Computed values

Within r2SCAN+rVV10, monoclinic Ga2TeSe2 (Cc) is found to have a compression modulus of 38 GPa.
Within r2SCAN+rVV10, tetragonal cesium tetraperoxotantalate(V) (I-42m) is found to have a compression modulus of 35 GPa.
Within r²SCAN, monoclinic Mg2Cd2Te3Se (C2) is found to have a compression modulus of 41 GPa.
Ni7Ge4 (Imm2) was studied in r²SCAN, where its compression modulus equals 179 GPa.
Within r²SCAN, tetragonal Zr4TiSiSb2 (I4/mcm) is found to have a compression modulus of 127 GPa.
hexagonal Zr2Fe3Si (P63/mmc) was studied in r²SCAN, where its compression modulus equals 146 GPa.
Within r²SCAN, rhombohedral Sb8Te9 (R-3m) is found to have a compression modulus of 24 GPa.
Within r²SCAN, hexagonal La3BeAlS7 (P63) is found to have a compression modulus of 58 GPa.